Q: What does ωB97M-V//ωB97X-D3(BJ) give for the gas-phase dissociative electron attachment e⁻ + MoO2(OiPr) → MoO2 + OiPr⁻ (remark: not checked against measurements)?
A: The thermodynamic threshold energy at 0 K is 2.79 eV.

Q: What does ωB97M-V//ωB97X-D3(BJ) give for the polar dissociation of an isolated SeOF₂ molecule to SeOF⁺ and F⁻ by electron impact (remark: not checked against measurements)?
A: The thermodynamic threshold energy at 0 K is 10.23 eV.

Q: What does PBE0-D3(BJ)//ωB97X-D3(BJ) give for the gas-phase dissociative ionization e⁻ + GaMe(PH3) → GaMe + PH3⁺ + 2 e⁻ (remark: not checked against measurements)?
A: The thermodynamic threshold energy at 0 K is 9.88 eV.

Task: estimate the PBE0-D3(BJ)//ωB97X-D3(BJ) result for the gas-phase dissociative electron attachment e⁻ + StBu → tBu⁻ + S (parent molecule: tert-butanethiyl radical) (remark: not checked against measurements).
Answer: thermodynamic threshold energy at 0 K 3.13 eV

Q: What does ωB97M-V//ωB97X-D3(BJ) give for the gas-phase dissociative ionization e⁻ + WO2Et2 → WO2Et⁺ + C2H5 + 2 e⁻ (remark: not checked against measurements)?
A: The thermodynamic threshold energy at 0 K is 11.51 eV.

Q: What does PBE0-D3(BJ)//ωB97X-D3(BJ) give for the gas-phase electron-impact dissociative ionization e + Ru(CO)₂(NH₃) → Ru(CO)(NH₃)⁺ + CO + 2e (remark: not checked against measurements; a ground state's spin is unsure)?
A: The thermodynamic threshold energy at 0 K is 8.65 eV.

Task: estimate the CCSD(T)//ωB97X-D3(BJ) result for the gas-phase ion-pair formation e⁻ + SbH2(NHMe) → SbH2⁻ + NHMe⁺ (rearranged) + e⁻ (remark: not checked against measurements).
Answer: thermodynamic threshold energy at 0 K 6.95 eV

Task: estimate the ωB97M-V//ωB97X-D3(BJ) result for the gas-phase dissociative electron attachment e⁻ + SiH3(CH2Ph) → SiH3 + CH2Ph⁻ (remark: not checked against measurements).
Answer: thermodynamic threshold energy at 0 K 2.38 eV

Task: estimate the PBE0-D3(BJ)//ωB97X-D3(BJ) result for the gas-phase dissociative electron attachment e⁻ + ZnMe(nPr) → ZnMe + nPr⁻ (remark: not checked against measurements).
Answer: thermodynamic threshold energy at 0 K 2.96 eV

Q: What does ωB97M-V//ωB97X-D3(BJ) give for the gas-phase electron-impact dissociative ionization WH₂F + e⁻ → WH₂⁺ (rearranged) + F + 2e⁻ (remark: not checked against measurements)?
A: The thermodynamic threshold energy at 0 K is 14.18 eV.

Q: What does ωB97M-V//ωB97X-D3(BJ) give for the ZrOF + F⁺ + 2e⁻ channel in the electron ionization of gas-phase ZrOF₂ (remark: not checked against measurements)?
A: The thermodynamic threshold energy at 0 K is 24.00 eV.

Task: estimate the r²SCAN-D4//ωB97X-D3(BJ) result for the gas-phase ion-pair formation e⁻ + WF5(OSiMe3) → WF5⁻ + OSiMe3⁺ (rearranged) + e⁻ (remark: not checked against measurements).
Answer: thermodynamic threshold energy at 0 K 8.89 eV

Q: What does ωB97M-V//ωB97X-D3(BJ) give for the gas-phase ion-pair formation e⁻ + GaMe(NMe2) → Ga(NMe2)⁺ + CH3⁻ + e⁻ (remark: not checked against measurements)?
A: The thermodynamic threshold energy at 0 K is 8.38 eV.

Q: What does ωB97M-V//ωB97X-D3(BJ) give for the gas-phase dissociative ionization e⁻ + PH(iPr) → PH⁺ + iPr + 2 e⁻ (remark: not checked against measurements)?
A: The thermodynamic threshold energy at 0 K is 12.65 eV.

Q: What does B2GP-PLYP-D3(BJ)//ωB97X-D3(BJ) give for dissociative electron capture by gaseous V(O)H₃ to give V(O)H₂⁻ and atomic hydrogen (remark: not checked against measurements)?
A: The thermodynamic threshold energy at 0 K is 0.60 eV.

Q: What does PBE0-D3(BJ)//ωB97X-D3(BJ) give for Fe(CO)₂⁺ formation from gas-phase FeF(CO)₂ (e⁻ + FeF(CO)₂ → Fe(CO)₂⁺ + F + 2e⁻) (remark: not checked against measurements; a ground state's spin is unsure)?
A: The thermodynamic threshold energy at 0 K is 11.42 eV.

Task: estimate the B2GP-PLYP-D3(BJ)//ωB97X-D3(BJ) result for the gas-phase ion-pair formation e⁻ + Sb(iPr)Cl2 → SbCl2⁻ + iPr⁺ + e⁻ (remark: not checked against measurements; a ground state's spin is unsure).
Answer: thermodynamic threshold energy at 0 K 7.79 eV

Task: estimate the ωB97M-V//ωB97X-D3(BJ) result for the gas-phase ion-pair formation e⁻ + GaCl2(NMe3) → GaCl2⁻ + NMe3⁺ + e⁻ (remark: not checked against measurements).
Answer: thermodynamic threshold energy at 0 K 5.82 eV

Task: estimate the r²SCAN-D4//ωB97X-D3(BJ) result for the gas-phase dissociative electron attachment e⁻ + TiCpMe3 → TiMe3⁻ + Cp (remark: not checked against measurements; a ground state's spin is unsure).
Answer: thermodynamic threshold energy at 0 K 3.34 eV

Q: What does r²SCAN-D4//ωB97X-D3(BJ) give for the gas-phase dissociative electron attachment e⁻ + IrO2Br → IrOBr⁻ + O (remark: not checked against measurements; a ground state's spin is unsure)?
A: The thermodynamic threshold energy at 0 K is 2.74 eV.

Q: What does ωB97M-V//ωB97X-D3(BJ) give for the electron-attachment-induced cleavage of vapor-phase NbH₂ into neutral NbH and the atomic hydrogen anion (remark: not checked against measurements)?
A: The thermodynamic threshold energy at 0 K is 1.99 eV.

Q: What does ωB97M-V//ωB97X-D3(BJ) give for the gas-phase dissociative electron attachment e⁻ + MoO(OMe) → Mo(OMe)⁻ + O (remark: not checked against measurements)?
A: The thermodynamic threshold energy at 0 K is 5.87 eV.

Task: estimate the PBE0-D3(BJ)//ωB97X-D3(BJ) result for the gas-phase dissociative ionization e⁻ + SiHFBr → SiHBr⁺ + F + 2 e⁻ (remark: not checked against measurements).
Answer: thermodynamic threshold energy at 0 K 13.96 eV

Q: What does CCSD(T)//ωB97X-D3(BJ) give for In(OH)⁺ formation from gas-phase InF(OH) (e⁻ + InF(OH) → In(OH)⁺ + F + 2e⁻) (remark: not checked against measurements)?
A: The thermodynamic threshold energy at 0 K is 11.97 eV.

Task: estimate the CCSD(T)//ωB97X-D3(BJ) result for the gas-phase ion-pair formation e⁻ + PCl2(NHMe) → PCl2⁻ + NHMe⁺ (rearranged) + e⁻ (remark: not checked against measurements).
Answer: thermodynamic threshold energy at 0 K 7.66 eV

Task: estimate the CCSD(T)//ωB97X-D3(BJ) result for the gas-phase dissociative electron attachment e⁻ + Mo(NtBu) → Mo + NtBu⁻ (remark: not checked against measurements; some of this molecule's thresholds have a large triples correction; a ground state's spin is unsure; spin-contaminated).
Answer: thermodynamic threshold energy at 0 K 3.43 eV

Q: What does PBE0-D3(BJ)//ωB97X-D3(BJ) give for the polar dissociation of an isolated FeCl(CO)₂ molecule to FeCl(CO)⁻ and CO⁺ by electron impact (remark: not checked against measurements; a ground state's spin is unsure)?
A: The thermodynamic threshold energy at 0 K is 13.47 eV.

Q: What does CCSD(T)//ωB97X-D3(BJ) give for the gas-phase ion-pair formation e⁻ + MgMe2 → MgMe⁺ + CH3⁻ + e⁻ (remark: not checked against measurements)?
A: The thermodynamic threshold energy at 0 K is 9.28 eV.

Task: estimate the r²SCAN-D4//ωB97X-D3(BJ) result for the gas-phase ion-pair formation e⁻ + SiI(OMe) → SiI⁺ + OCH3⁻ + e⁻ (remark: not checked against measurements).
Answer: thermodynamic threshold energy at 0 K 10.37 eV

Task: estimate the PBE0-D3(BJ)//ωB97X-D3(BJ) result for the gas-phase dissociative electron attachment e⁻ + CoCl2(PH3) → CoCl(PH3)⁻ + Cl (remark: not checked against measurements).
Answer: thermodynamic threshold energy at 0 K 2.74 eV

Task: estimate the r²SCAN-D4//ωB97X-D3(BJ) result for the gas-phase dissociative ionization e⁻ + RuCpMe(CO)2 → RuCp(CO)2 + CH3⁺ + 2 e⁻ (remark: not checked against measurements).
Answer: thermodynamic threshold energy at 0 K 12.32 eV

Task: estimate the ωB97M-V//ωB97X-D3(BJ) result for the gas-phase ion-pair formation e⁻ + ZrCl3(NEt2) → ZrCl2(NEt2)⁺ (rearranged) + Cl⁻ + e⁻ (remark: not checked against measurements).
Answer: thermodynamic threshold energy at 0 K 7.93 eV